DFT results

Compound & Case & Functional & Remark & Result \\
\hline
amorphous In-Ga-Zn-O (In:Ga:Zn = 10:1:1) & Ga atom (bonded to 4 O; 3.80 Å from the defect) at an O vacancy (charge 0; the missing O was bonded to 2 In and 1 Ga; nearest metals In at 1.7 Å, Ga at 1.8 Å, In at 2.6 Å, Zn at 3.7 Å and Ga at 3.8 Å) & DFT (r2SCAN) & not checked against measurements; a learned potential made the glass; with the core hole its sign may differ & initial-state Ga 1s binding-energy shift (relative to its element's mean in the defect-free film) 0.09 eV; initial-state Ga 1s binding-energy shift (relative to the same atom without the defect) 0.21 eV \\
wurtzite Al0.67Sc0.33N(0001) capacitor with short-circuited Pt(111) electrodes & 8 cation planes thick, ordered alloy with zigzag chains of the rarer cation, fcc Pt strained to fit the film, single domain, with 1/3 F added for each outermost cation at its top interface, at the bottom electrode & r2SCAN+rVV10 & this method missed its lab check; an interface reacted; includes any change in the interface's bonding & change in the electron barrier on polarization switching (pointing away from the electrode minus toward it) -0.46 eV; effective screening length -0.020 Å \\
F_O in amorphous Ga-Zn oxide (Ga:Zn = 1:1) & - & HISS & a learned potential made the glass; not checked against measurements; a lower hop is often missed; one hop doesn't show how mobile it is & standard deviation over sites of the lowest single-hop barrier (charge +1, F moves to another place) 0.47 eV \\
oxygen vacancy near the interface between Al2O3 and As-terminated In0.5Ga0.5As(001) & 1.3 Å into the amorphous Al2O3 from interface 2, the lower As-terminated (001) face of In0.5Ga0.5As against Al2O3, at a site bonded to 3 Al, Fermi level at the VBM of In0.5Ga0.5As, against O2 molecules & DFT (r2SCAN) & one site in one model; includes a wider rearrangement of the stack; not converged with the cell's size; not checked against measurements & formation energy (charge 0) 5.58 eV \\